{"formula": "bare TiN(100) surface", "case": "reaction [C3H7O]* + MoO2Cl2 → Cl* + [C3H7O]MoO2Cl at a full inhibitor layer of isopropanol (bound by iPrOH → C3H7O* + ½ H2; 5.0 per nm²), less one molecule per cell,, A = 1.78 nm², P = 10 Pa", "xc": "transition-state theory on rev-vdW-DF2//r2SCAN+rVV10", "remark": "not checked against measurements; in the adsorbed product the ligand only bridges to the surface; with estimated vibrations", "base-10 logarithm of the reverse rate coefficient in s⁻¹ at 400 °C": 12.7}